Computed values

At the DD-RSH-CAM level, interstitial tantalum in hexagonal La₂O₃ in #164 shows a distance from the Ta atom to its nearest neighbour, O (charge 0) of 2.26 Å and a distance from the Ta atom to its nearest neighbour, O (charge -1) of 2.28 Å.